First-principles data

[PBE+D3(BJ)] CdCl2 (cadmium chloride) (R-3m), two-dimensional structure, 1L: ionization potential = 7.98 eV
[DFT-PBEsol] WP (tungsten phosphide) (P-6m2), (11-20) surface plane, 8.0 Å thin film: specific surface energy = 2.68 J m⁻²
[DFT-PBE] Mn-Co-Ni compound Mn2Co3Ni3 (P-4m2): mean density of states in a window of roughly ±0.4 eV centred on E_F = 1.370 states/eV per atom, degree of spin polarisation around E_F = 8.19 %, maximum spin magnetic moment on a single atom = 2.901 Bohr magnetons
[PET-MAD-S 1.6 (machine-learned potential)] cubic Laves phase YAl2, Ge_{Al} center, substituted fraction x = 1/16: substitution energy E_sub = -0.01 eV
[HSE06@PBE] Cd2Zn2S3Se (P3m1): calculated largest eigenvalue gap in the neighborhood of the Fermi level = 2.132 eV, calculated HOMO-LUMO gap = 2.132 eV
[DFT-PBE] Fe-Co-Ni compound Fe3Co2Ni (Cmmm), (010) surface plane, 5.8 Å thin film: magnetization M = 2.11 μB per atom
[PW91] Sn3SiGe4 (P-43m): mean atomic volume = 28.3 Å^3/atom
[DFT-PBE] TiRuO4 (titanium ruthenium oxide) (Cmmm): cell parameter a = 6.547 Å, length of lattice vector b = 6.661 Å, length of lattice vector c = 2.969 Å
[PBE+D3] Cs2Pb2I3ClBr2 (Fmmm): mean atomic volume = 45.7 Å^3/atom
[HSEsol] CrBr2Cl, sheet: ionization potential = 7.75 eV
[rSCAN] YScIn2Al2N6 (C2) (remark: doubtful: it includes the strain energy of another functional's geometry): enthalpy of mixing ΔH_mix from the Imm2 end members ScInAlN3 and YInAlN3 = 5.319 meV/atom
[DFT-PBE] TiTaCo2Si2 (titanium tantalum cobalt silicide) (Pmn2_1), (100) surface plane, 5.5 Å thin film: mean density of states in a window of roughly ±0.2 eV centred on E_F = 0.908 states/eV per atom